DFT results

Ga₂PdIr in P4/mmm, No. 123 / r2SCAN / interband imaginary permittivity ε″ at 3 eV 11 / interband imaginary permittivity ε″ at 5 eV 6.3
Zn₁₁AgY in C2/m, No. 12 / r2SCAN / interband imaginary permittivity ε″ at 0.5 eV 85 / interband imaginary permittivity ε″ at 0.75 eV 53 / interband imaginary permittivity ε″ at 1 eV 42 / interband imaginary permittivity ε″ at 1.25 eV 30 / interband imaginary permittivity ε″ at 1.5 eV 28 / interband imaginary permittivity ε″ at 2 eV 25
Ni₂YbH₆ in P6/mmm, No. 191 / r2SCAN / interband imaginary permittivity ε″ at 0.5 eV 32 / interband imaginary permittivity ε″ at 0.75 eV 12 / interband imaginary permittivity ε″ at 1 eV 9.5 / interband imaginary permittivity ε″ at 1.25 eV 7.2 / interband imaginary permittivity ε″ at 1.5 eV 5.5 / interband imaginary permittivity ε″ at 2 eV 4.0
Ag6InBi in Pmm2 / r2SCAN / interband imaginary permittivity ε″ at 0.5 eV 65 / interband imaginary permittivity ε″ at 0.75 eV 40 / interband imaginary permittivity ε″ at 1 eV 34 / interband imaginary permittivity ε″ at 1.25 eV 43 / interband imaginary permittivity ε″ at 1.5 eV 40 / interband imaginary permittivity ε″ at 2 eV 19
AlMoSb in I4mm, No. 107 / r2SCAN / interband imaginary permittivity ε″ at 3 eV 22 / interband imaginary permittivity ε″ at 5 eV 22
Sc4Pt2Cu in R-3m / r2SCAN / interband imaginary permittivity ε″ at 0.5 eV 65 / interband imaginary permittivity ε″ at 0.75 eV 35 / interband imaginary permittivity ε″ at 1 eV 28 / interband imaginary permittivity ε″ at 1.25 eV 25 / interband imaginary permittivity ε″ at 1.5 eV 17 / interband imaginary permittivity ε″ at 2 eV 9.1
Al₂Ag₂Y in P4/nmm, No. 129 / r2SCAN / interband imaginary permittivity ε″ at 0.5 eV 50 / interband imaginary permittivity ε″ at 0.75 eV 35 / interband imaginary permittivity ε″ at 1 eV 26 / interband imaginary permittivity ε″ at 1.25 eV 18 / interband imaginary permittivity ε″ at 1.5 eV 15 / interband imaginary permittivity ε″ at 2 eV 7.8
ScCu2Zn10 in Fmmm / r2SCAN / interband imaginary permittivity ε″ at 3 eV 22 / interband imaginary permittivity ε″ at 5 eV 4.8
RhLi₄H₅ in I4/mmm, No. 139 / r2SCAN / interband imaginary permittivity ε″ at 3 eV 3.1 / interband imaginary permittivity ε″ at 5 eV 2.1
Pd₉Ti₂Zr in P4/mmm, No. 123 / r2SCAN / interband imaginary permittivity ε″ at 3 eV 27 / interband imaginary permittivity ε″ at 5 eV 6.8
Cu₄MnSc in F4̄3m, No. 216 / r2SCAN / interband imaginary permittivity ε″ at 0.5 eV 96 / interband imaginary permittivity ε″ at 0.75 eV 32 / interband imaginary permittivity ε″ at 1 eV 15 / interband imaginary permittivity ε″ at 1.25 eV 16 / interband imaginary permittivity ε″ at 1.5 eV 15 / interband imaginary permittivity ε″ at 2 eV 17
SnAu₆Ca₂ in P3̄m1, No. 164 / r2SCAN / interband imaginary permittivity ε″ at 0.5 eV 50 / interband imaginary permittivity ε″ at 0.75 eV 58 / interband imaginary permittivity ε″ at 1 eV 48 / interband imaginary permittivity ε″ at 1.25 eV 40 / interband imaginary permittivity ε″ at 1.5 eV 29 / interband imaginary permittivity ε″ at 2 eV 16
Nb2Ni9Al in P4/mmm / r2SCAN / interband imaginary permittivity ε″ at 0.5 eV 25 / interband imaginary permittivity ε″ at 0.75 eV 34 / interband imaginary permittivity ε″ at 1 eV 39 / interband imaginary permittivity ε″ at 1.25 eV 51 / interband imaginary permittivity ε″ at 1.5 eV 54 / interband imaginary permittivity ε″ at 2 eV 39
ZnCoHf in Cmcm, No. 63 / r2SCAN / interband imaginary permittivity ε″ at 3 eV 15 / interband imaginary permittivity ε″ at 5 eV 8.6
MgYCa₂S₄ in P2/m, No. 10 / r2SCAN / interband imaginary permittivity ε″ at 0.5 eV 0.38 / interband imaginary permittivity ε″ at 0.75 eV 0.13 / interband imaginary permittivity ε″ at 1 eV 0.25 / interband imaginary permittivity ε″ at 1.25 eV 0.71 / interband imaginary permittivity ε″ at 1.5 eV 1.4 / interband imaginary permittivity ε″ at 2 eV 0.63
Al₄RhY₂Ge₂ in I4/mmm, No. 139 / r2SCAN / interband imaginary permittivity ε″ at 3 eV 17 / interband imaginary permittivity ε″ at 5 eV 11